Computed values

| Crystal | Symmetry | Method | Average distance from Sn to its 3 nearest neighbors [Å] |
|---|---|---|---|
| La₄Ga₂Al₄SnGe | Imm2, #44 | DFT-r2SCAN | 2.603 |